r²SCAN on r²SCAN+rVV10 geometries gives the adsorbed product of the step O-Mo(NMe2)3* → O-MoH(NMe2)2* + MeN=CH2 (earlier: Mo(NMe2)4 binds at O-H and loses NMe2 as HNMe2) on hydroxylated α-cristobalite SiO₂(101) (single silanols, 4.9 OH/nm²) (0.61 nm⁻² coverage) (remark: not fully relaxed in its magnetic state; the product may have lower forms) a ΔE_vac (adsorbate-covered minus adsorbate-free surface) of -0.84 eV.
r²SCAN on r²SCAN+rVV10 geometries gives reacted ZnMe2 (split into CH3Zn (on O) and CH3 (on Al)) on clean α-Al₂O₃(0001) slab (0.73 nm⁻² coverage) (remark: other products may be lower) a ΔE_vac (adsorbate-covered minus adsorbate-free surface) of 0.72 eV.
r²SCAN on r²SCAN+rVV10 geometries predicts that intact adsorbed HfF4 on β-Si3N4(0001) with 6.0 NH2 and 6.0 NH per nm² (coverage 0.67 per nm²) has a ΔE_vac (adsorbate-covered minus adsorbate-free surface) of 1.08 eV.
r²SCAN on r²SCAN+rVV10 geometries predicts that the adsorbed product of the step O-TaCl4* + H2O → O-TaCl3(OH)* + HCl (earlier: TaCl5 binds at O-H and loses Cl as HCl) on OH-terminated amorphous InGaZnO₄ (6.9 OH nm⁻²) (0.86 nm⁻² coverage) (remark: one small patch, and a learned potential made the glass; the surface is metastable, as it has a lower form; the product may have lower forms) has a ΔE_vac (adsorbate-covered minus adsorbate-free surface) of 0.21 eV.
r²SCAN on r²SCAN+rVV10 geometries predicts that intact adsorbed EtSH on bare Si(100), with buckled dimers (p(2×2)) (coverage 0.85 per nm²) (remark: at best metastable, as a reacted form is lower) has a ΔE_vac (adsorbate-covered minus adsorbate-free surface) of -0.74 eV.
r²SCAN on r²SCAN+rVV10 geometries gives the adsorbed product of the step O-Mg(C5H5)* + H2O → O-Mg(OH)* + CpH (earlier: MgCp2 binds at O-H and loses Cp as CpH) on OH-terminated MgO(111) with a bridging OH density of 13.1 nm⁻² (1.09 nm⁻² coverage) (remark: the product may have lower forms) a ΔE_vac (adsorbate-covered minus adsorbate-free surface) of 1.28 eV.
r²SCAN on r²SCAN+rVV10 geometries gives reacted CH2 (turned into CH3 (with H from the slab, on Si)) on Si0.5Ge0.5(100)-(2×1), with one H on each dimer atom (coverage 0.82 per nm²) (remark: one random arrangement of the alloy; other products may be lower) a ΔE_vac (adsorbate-covered minus adsorbate-free surface) of -0.16 eV.
r²SCAN on r²SCAN+rVV10 geometries gives intact adsorbed SiF4 on clean AlN(101̄0) slab (1.08 nm⁻² coverage) (remark: at best metastable, as a reacted form is lower) a ΔE_vac (adsorbate-covered minus adsorbate-free surface) of -0.62 eV.
r²SCAN on r²SCAN+rVV10 geometries gives the adsorbed product of the step HfCl4 → HfCl3* + Cl* on clean GaN(101̄0) slab (1.01 nm⁻² coverage) (remark: the product may have lower forms) a ΔE_vac (adsorbate-covered minus adsorbate-free surface) of 0.62 eV.
r²SCAN on r²SCAN+rVV10 geometries predicts that the adsorbed product of the step O-H* + Hf(NEtMe)4 → O-Hf(NEtMe)3* + HNEtMe on hydroxylated monoclinic HfO2(001), with 7.6 bridging OH per nm² (coverage 0.95 per nm²) (remark: the product may have lower forms) has a ΔE_vac (adsorbate-covered minus adsorbate-free surface) of -0.52 eV.